Computed values

B1 Ga3 P4 (Pmm2) by r²SCANh => computed band-gap energy 1.67 eV
chalcopyrite AgInS2 (I-42d), P substituting for In, 1 in 8 by PBEsol => unit-cell parameter a 5.761 Å, lattice parameter c 11.35 Å, ⟨dNN⟩ (dopant site, 4-fold coordination) 2.376 Å, change in average atomic volume -1.415 %